DFT results

Crystal, System, Functional, Remark, "R(Ti-N) in the transition-state geometry, bond broken [Å]", Lower bound on ν_imag at the transition state [cm^-1]
bare Pt(111) facet, "reaction Ti(NMe2)4 → Ti(NMe2)3* + NMe2* (dissociative adsorption), 1.07 nm² supercell", r2SCAN+rVV10, its electronic state is in doubt; other bonds change too; the saddle covers only a later part of the step, 2.71, 48